With PET-OMat-S (machine-learned potential), we obtain for LaNiAl2 (Cmcm, orthorhombic) a mean atomic volume of 20 Å³ per atom.
Calculations on Li4ZrS4 (I-42m, tetragonal) with PET-OMAD-S+D3(BJ) (machine-learned potential) yield a formation energy from the elements of -1.4 eV/atom.
With PET-OMAD-S+D3(BJ) (machine-learned potential), we obtain for BeZn2CdTe4 (P-42m, tetragonal) a bulk modulus of 56 GPa.
With r²SCAN, we obtain for Mg2ZrO4 (C2/m, monoclinic) a hole effective mass (harmonic mean over directions) of 0.992 m_0.
With PBEsol, we obtain for Ta4Cu (Fmmm) a mean atomic volume of 16 Å³ per atom.
Calculations on RuSe2 (P4_2/mnm, tetragonal) with MACE-MPA-0 (machine-learned potential) yield a lowest ω_opt(Γ) (< 0 if imaginary) of 15.03 cm-1.
Calculations on Hf2Pt2Se7Te (P3m1, trigonal) with rVV10 yield an elastic stiffness c44 of 14.35 GPa and a Poisson's ratio (Voigt–Reuss–Hill average) of 0.257.
Calculations on LaAl3C3 (P63/mmc) with r²SCAN yield a calculated band gap Eg of 0.0 eV.